{"compound": "Ti diffusion along the Σ7 (21-30)[0001] symmetric tilt grain boundary in hcp Ru", "method": "r2SCAN", "remark": "this method missed its lab check", "segregation energy from its most stable site in bulk Ru (negative if bound) [eV]": -0.97}